First-principles data

According to HSE06, C3H5BrCuN3S (space group P21/c) has a calculated least direct gap of 3.67 eV and a calculated band gap with spin-orbit coupling of 3.60 eV.

According to HSE06, Gd2GeAt2 (space group R-3m) has a calculated least direct gap of 0.53 eV.

According to HSE06, RbMnTiSe₃ (space group P2₁/m, monoclinic) has a calculated least direct gap of 1.64 eV.

At the HSE06 level, Cs₃CuF₆ (space group C2/m, monoclinic) shows a calculated least direct gap of 4.23 eV.